Computed values

| compound | case | functional | remark | lg(k_fwd/s⁻¹) at 200 °C | lg(k_fwd/s⁻¹) at 300 °C | lg(k_fwd/s⁻¹) at 400 °C |
|---|---|---|---|---|---|---|
| reaction Rh(MeCp)(chd)* → Rh(cyclo[C(CH2)CHCHCHCH])(chd)* + H* on Rh(211) precovered with 1.7 (MeCp) per nm² | 1.78 nm² cell, chd: 1,3-cyclohexadiene | harmonic transition-state theory on optB88-vdW//rev-vdW-DF2 | the same calculation in rev-vdW-DF2 missed its lab check on clean surfaces' barriers; an adsorbed state may be short-lived; the layer has a lower arrangement that the search missed; may be too fast, as any rise to the separated fragments isn't counted | 6.8 | 7.8 | 8.6 |